Simulation summary

Hf-Zr-Rh compound Hf2Zr3Rh (Cmmm, No. 65) by DFT-r2SCAN => ρλ along the worst axis 18.8 ×10⁻¹⁶ Ω m²